Sr in place of Hf at the head-to-tail 90° domain wall on (011) in polar orthorhombic (Pca21) HfO2, a twin that exchanges b and c, by the operation (a,c,b), charge -2, defect at (0, 0, 0) of the non-polar parent's cell, one defect per 74 Å² of wall by r2SCAN+rVV10 -> min. Sr bond length (most stable DW site) 2.25 angstrom, net atomic charge of Sr from Bader analysis, most stable site at the DW 1.58 e, shortest bond length of Sr in the energetically favoured domain 2.24 angstrom, net Bader charge of Sr in the lower-energy domain 1.58 e
extra Rh atom in amorphous SiOₓ with x = 1.5, charge +1, Fermi level at mid-gap, mean over cells' lowest sites by DD-PBE0 on r2SCAN geometries (remark: not checked against measurements; the glass is a bond-switching model; the glass settled further in some cells) -> solution energy relative to an isolated Rh atom -2.49 eV
4H-SiC [P63mc], Ga on Si's site, 4H polytype, charge 0, spin 1/2, on the hexagonal site of Si, about C1 symmetry, nucleus: C with 4 Si at 1.89 to 1.90 Å, 6.27 Å from the atom with the most spin by HSE06 -> isotropic HFCC for ¹³C 5.92 MHz, b(¹³C) (where A∥ = a + 2b) 7.53 MHz, atomic spin population (Voronoi partitioning) 0.066 electrons, s-projected spin magnetization within the atom's PAW sphere 0.002 electrons, PAW-sphere p spin population of the atom 0.042 electrons
gas-phase oxidative addition MoHCp(CO)2 + HCl → MoH2CpCl(CO)2 by ωB97X-D3(BJ) -> q_Hirshfeld(Mo) in the first reactant 0.36 e, d(Cl–H) of the reacting bond in the second reactant 1.28 angstrom, Mayer bond order of the reacting Cl-H bond in the second reactant 0.99, Hirshfeld charge on Cl in the second reactant -0.13 e
silicon (100) surface in the 2×1 reconstruction with one fluorine atom bonded to each dimer atom, surface Si atom (bonded to 3 Si, and to N of the adsorbate; 1.4 Å below the adsorbate-free surface's top heavy atom) beside reacted Sn(NMe2)4 (split into C6H18FN3Sn (with F from the slab, with no bond to the surface) and C2H6N (on Si)), coverage 0.85 per nm² by r2SCAN+rVV10 (remark: other products may be lower) -> d_min(Si–Si) 2.37 angstrom, longest Si–Si bond length 2.41 angstrom, d(Si–N_ads) 1.72 angstrom
reaction Ni(EtCp)2(g) + 4 AlH3(N(CH3)3)(g) → NiAl3(s) + Al(EtCp)(g) + EtCpH(g) + 4 N(CH3)3(g) + 11/2 H2(g), EtCpH: 1-ethylcyclopentadiene by ωB97M(2) with measured sublimation enthalpies and rev-vdW-DF2's formation energy of the solid (remark: the same calculation in ωB97M-V missed its lab check) -> Δ_rH(298 K) -0.17 eV
(101) surface of α-cristobalite SiO2 with a single-silanol density of 4.9 nm⁻², Hf atom (in C4H11HfO2; bonded to H and 2 O, and to 2 O of the surface) of the adsorbed product of the step O-Hf(OEt)3* → O-HfH(OEt)2* + MeCH=O (earlier: Hf(OEt)4 monomer binds at O-H and loses OEt as EtOH), coverage 0.61 per nm² by PBEsol ΔSCF on r2SCAN+rVV10 geometries (remark: its lab check passed, but had no case like this; its calibration, in a metal, may not carry over; the product may have lower forms; less sure for a transition metal in a compound) -> Hf 4f7/2 core-level binding energy (CLBE, from the surface's pre-adsorption vacuum level, aligned to one measured peak) 21.53 eV
ordered Hf0.5Zr0.5O2 [Pc], vacancy–Al defect pair (V_O–Al_Zr), polar orthorhombic phase, Hf and Zr in alternate (001) planes, charge 0, spin 1/2, on the O site with 2 Hf and 2 Zr at a mean 2.19 Å, about C1 symmetry, nucleus: Hf with 6 O at 2.03 to 2.23 Å, 3.52 Å from the atom with the most spin by PBEsol on HSE06 geometries -> atomic spin population (Voronoi partitioning) 0.182 electrons